Computed values

crystal	system	functional	remark	difference between the polarities in the two interfaces' mean electron barrier (polarized up minus down) [eV]	energy difference between the polarities (polarized up minus down) [J/m²]
short-circuited Pt(111)/Hf0.5Zr0.5O2(111)/Pt(111) capacitor with the film in the ferroelectric Pca2_1 phase	6 cation planes thick, ordered alloy, fcc Pt strained to fit the film, abrupt single-domain model, polarization counted from cubic fluorite, with 1/2 O removed for each outermost cation at its top interface	LDA on r2SCAN+rVV10 geometries	not checked against measurements; an electrode reconstructed	0.06	0.11